Simulation summary

PBE predicts that MoTa in Cmmm has a lowest zone-center optical phonon frequency (negative if imaginary) of 166.8 1/cm.
r2SCAN gives ZnCdSe2 in P3m1 a lowest zone-center optical phonon frequency (negative if imaginary) of 42.18 1/cm.
PET-OMat-S (machine-learned potential) predicts that Ni7RuSi4 in P-3m1 has a lowest zone-center optical phonon frequency (negative if imaginary) of 74.24 1/cm.
PET-OMAD-S (machine-learned potential) predicts that hexagonal Na3Sb (+1.6% biaxial strain in the (0001) plane, other dimensions held) has a lowest zone-center optical phonon frequency (negative if imaginary) of 43.51 1/cm.
GFN1-xTB (tight binding) gives TaSi3C4 in P3m1 a lowest zone-center optical phonon frequency (negative if imaginary) of 57.56 1/cm.
PET-MAD-S 1.6 (machine-learned potential) predicts that NbVTi2Si4 in Pmmm has a lowest zone-center optical phonon frequency (negative if imaginary) of -55.08 1/cm.
PBEsol gives PbCdSe2 in P4/mmm a lowest zone-center optical phonon frequency (negative if imaginary) of 29.62 1/cm.
PBEsol gives a 2D slab of GaS (-3% biaxial strain in its plane) a lowest zone-center optical phonon frequency (negative if imaginary) of 67.36 1/cm.
r2SCAN predicts that Hg2SSe in P3m1 has a lowest zone-center optical phonon frequency (negative if imaginary) of 18.42 1/cm.
r2SCAN+rVV10 gives rhombohedral graphite (C) in R-3m (-2% biaxial strain in the (0001) plane) a lowest zone-center optical phonon frequency (negative if imaginary) of 872.9 1/cm.
PBE gives ZnHgTe2 in P-4m2 (-1.5% uniaxial strain along [001]) a lowest zone-center optical phonon frequency (negative if imaginary) of 29.19 1/cm.
PBEsol predicts that GaAlN2 in P3m1 (+1.5% uniaxial strain along [1-100]) has a lowest zone-center optical phonon frequency (negative if imaginary) of 180.8 1/cm.
PET-OMAD-S (machine-learned potential) predicts that GaSc2YN4 in I4/mmm has a lowest zone-center optical phonon frequency (negative if imaginary) of -144.8 1/cm.
LDA predicts that 1T-TiSe2 (-0.8% biaxial strain in the (0001) plane) has a lowest zone-center optical phonon frequency (negative if imaginary) of 143.2 1/cm.
Experimentally, ZrO2 (phase not stated) at ambient pressure has a size of the birefringence of 0.07. Experimentally, ZrO2 (tetragonal, P42/nmc) has a refractive index of 2.05 (film, visible region, approximate). Experimentally, ZrO2 (tetragonal, P42/nmc) at ambient pressure has an electronic permittivity of 4.9 (orientation average). PBE predicts that tetragonal ZrO2 (at 2 GPa) has a lowest zone-center optical phonon frequency (negative if imaginary) of 88.15 1/cm, an average electronic part of the relative permittivity of 5.500, a mean long-wavelength refractive index of 2.345 and an optical birefringence (extraordinary minus ordinary) of -0.149.
PBE+D3 predicts that fluorite-type CuAl2 has a lowest zone-center optical phonon frequency (negative if imaginary) of 268.9 1/cm.
SevenNet-0 (machine-learned potential) predicts that Cs4SnGeBr12 in R-3m has a lowest zone-center optical phonon frequency (negative if imaginary) of 14.36 1/cm.
PBE predicts that Zn2SeS in P-4m2 (-1% biaxial strain in the (001) plane) has a lowest zone-center optical phonon frequency (negative if imaginary) of 67.26 1/cm.
PBE+D3(BJ) gives GaIn3Se4 in P3m1 (-2% biaxial strain in the (0001) plane) a lowest zone-center optical phonon frequency (negative if imaginary) of 18.74 1/cm.
PBEsol gives TiBaS3 in R3m a lowest zone-center optical phonon frequency (negative if imaginary) of 77.36 1/cm.
PBE+D3 predicts that cubic BiLi3 has a lowest zone-center optical phonon frequency (negative if imaginary) of 173.5 1/cm.
PET-OMat-S+D3(BJ) (machine-learned potential) predicts that Sn2ZrS4Se2 in P3m1 has a lowest zone-center optical phonon frequency (negative if imaginary) of 24.09 1/cm.
PET-MAD-S 1.6 (machine-learned potential) predicts that TaTiSi2 in Pmmm has a lowest zone-center optical phonon frequency (negative if imaginary) of -75.33 1/cm.
PET-OMAD-S (machine-learned potential) gives Ga4I7 in R-3m a lowest zone-center optical phonon frequency (negative if imaginary) of -32.22 1/cm.